Q: What does GGA-PBEsol give for the neutral point defect V(Co) in Nb3Co (Pm-3n) (supercell of 32 atoms, under niobium-rich conditions)?
A: The formation enthalpy is 3.27 eV.

Q: What does HSE give for SrSn2Te3(1 1 0) (Pmc2_1) (4.0 Å thick film)?
A: The surface energy γ is 0.19 J m-2.

Task: estimate the SevenNet-l3i5 (machine-learned potential) result for AgAu5In4Sb4 (P-1) (remark: doubtful: a label or description may not fit the structure that was computed).
Answer: ΔH_mix relative to Au3In2Sb2 (C2/m) and Ag3In2Sb2 (C2/m) 1.019 meV per atom

Task: estimate the HSE result for the (101) surface of CuAl5 (P4/mmm) (5.4 Å film).
Answer: theoretical electronic band gap 0.00 eV

Task: estimate the LAK result for MgAu5Al2 (Cmmm) (remark: doubtful: it includes the strain energy of another functional's geometry).
Answer: formation enthalpy -0.20 eV atom⁻¹

Q: What does r²SCAN give for ordered In0.4Al0.6P0.6As0.4 (Cm)?
A: The V/N is 23.4 Å^3/atom.

Task: estimate the SOGGA result for the (11-20) surface of Ir2PdNi (R-3m) (5.4 Å film) (remark: doubtful: it includes the strain energy of another functional's geometry).
Answer: surface energy γ 2.97 J m-2

Task: estimate the MACE-MPA-0 (machine-learned potential) result for a neutral Sn vacancy in Mg3Ag3Sn (P63/m) (28-atom cell, from the pure elements).
Answer: formation enthalpy 0.98 eV

Q: What does optB88-vdW give for In3AlN2AsP (P1)?
A: The DOS within ~0.4 eV of EF is 0.056 states/eV per atom.

Q: What does HSE give for Au4Al (P2_13)?
A: The DOS within ~0.4 eV of EF is 0.223 states/eV per atom.

Q: What does GGA-PBEsol give for a zinc-for-boron substitution in Tl3BO3 (#176) (1 out of 4) (remark: doubtful: the moment doesn't fit the electron count, so bands are partly filled on this k-mesh)?
A: The total spin moment per cell is 0.539 μB and the largest local spin magnetic moment μ_spin is 0.032 μB.

Q: What does DFT-LDA give for Mo2W2ReS9Te (Cm) (remark: doubtful: it includes the strain energy of another functional's geometry)?
A: The ΔH_mix relative to Mo4ReS9Te (Cm) and W4ReS9Te (Cm) is 0.632 meV per atom.

Task: estimate the GGA-PBEsol result for a neutral Mn vacancy in MnNi5P (P4/mmm) (28-atom cell, from the pure elements).
Answer: formation enthalpy 2.41 eV

Q: What does GGA-PBEsol give for Fe substituting for Ru in RuSn2 (I4/mcm) (25% Fe)?
A: The unit-cell edge length a is 6.418 Å, the c-axis lattice parameter is 5.558 Å, the ⟨d⟩ from the doped site to its 10 NNs is 2.789 Å and the volumetric strain based on volume per atom is -0.779 %.

Q: What does SevenNet-0 (machine-learned potential) give for the point defect O(F) (next to 1 Ga) in MgAg2GaF7 (Imma) (1 out of 28)?
A: The ΔE_sub is 2.18 eV.

Task: estimate the GGA-PBEsol result for TaV2Mn3 (P4/mmm).
Answer: lowest zone-center optical phonon frequency (negative if imaginary) 101.7 1/cm